Simulation summary

formula	space group	case	theory	remark	result
8H-SiC	P6_3mc	-1.5% uniaxial strain along [0001]	EDIP (force field)	-	strain energy 2.995 meV per atom; σ (uniaxial, tension positive) -6.171 GPa
Ge3 N8 Sn3	R3	-2.4% biaxial strain in the (0001) plane, other dimensions held	DFT-PBEsol	-	strain energy 13.36 meV per atom; mean in-plane stress σ∥ (positive = tensile) -6.522 GPa
zinc-blende CdS	F-43m	+3% uniaxial strain along [001], other dimensions held	PET-OMAD-S (machine-learned potential)	-	strain energy 5.024 meV per atom; σ (uniaxial, tension positive) 2.134 GPa
Ag1 Au3 Pd4	C2/m	-1.5% biaxial strain in the (100) plane	MACE-MPA-0 (machine-learned potential)	-	strain energy 3.800 meV per atom; mean in-plane stress σ∥ (positive = tensile) -2.509 GPa
Br1 Cl5 K2 Os1	I4mm	+3% biaxial strain in the (001) plane, other dimensions held	SevenNet-l3i5 (machine-learned potential)	-	strain energy 3.313 meV per atom; mean in-plane stress σ∥ (positive = tensile) 0.579 GPa
Ge5 N8 Si1	Pm	+0.75% uniaxial strain along [010]	DFT-PBE	-	strain energy 0.758 meV per atom; σ (uniaxial, tension positive) 2.752 GPa
Ga1 In1 N3 Sc1	Cm	+0.8% biaxial strain in the (100) plane	PET-OMAD-S (machine-learned potential)	-	strain energy 1.329 meV per atom; mean in-plane stress σ∥ (positive = tensile) 1.916 GPa
Cu3Ge	P-6m2	+1.5% biaxial strain in the (0001) plane	DFT-PBE	doubtful	strain energy 3.172 meV per atom
Zr5AgSb3	P63/mcm	+1.6% uniaxial strain along [11-20]	PET-OMat-S (machine-learned potential)	-	strain energy 2.675 meV per atom; σ (uniaxial, tension positive) 2.463 GPa
Cu1 K1 S3 Zr1	Cmcm	+2% biaxial strain in the (100) plane	CHGNet 0.3.0 (machine-learned potential)	-	strain energy 3.363 meV per atom; mean in-plane stress σ∥ (positive = tensile) 1.133 GPa
Bi2 S6 Ti1	Fdd2	+0.75% biaxial strain in the (001) plane	DFT (LDA)	doubtful: it relaxed to a cell whose proportions differ from the given one's by over 8%	strain energy 0.307 meV per atom; mean in-plane stress σ∥ (positive = tensile) 0.235 GPa
Ag1 As2 La1 Zn1	P3m1	+5.4% shear strain between [1-100] and [0001]	DFT-PBEsol	-	strain energy 0.337 meV per atom; shear stress σs 0.473 GPa